Task: estimate the DFT-PBE result for γ-germanium(IV) nitride (Fd-3m) (remark: doubtful).
Answer: directionally averaged hole effective mass (harmonic mean) 0.959 m₀